DFT results

| Compound | Symmetry | Case | Method | Remark | Result |
|---|---|---|---|---|---|
| FSeY | P6₃/mmc, #194 | - | HISS | - | calculated direct gap Eg,dir 3.116 eV |
| O₈PbZr₃ | I4̄2m, #121 | V_{O} (q = 0) (3-fold site), 24 atoms per supercell | GW (G0W0@r2SCAN) | - | calculated largest gap near EF 2.620 eV; calculated energy gap between occupied and unoccupied states 2.620 eV |
| Ni₁₂P₇Yb₂ | P6̄, #174 | Se_{P} (3-fold site), 1/14 substitution | SG4 | doubtful: the average over energy may be far from the value at the Fermi level itself, and can even change the other way | average DOS within approximately ±0.4 eV of the Fermi level 0.608 states/eV per atom |
| Pd6Au5Al | Immm | neutral Pd vacancy (next to 1 Al, 7 Au and 5 Pd), 24-atom cell | PBEsol | doubtful: it relaxed to a cell whose proportions differ from the given one's by over 8% | average DOS within approximately ±0.4 eV of the Fermi level 0.468 states/eV per atom |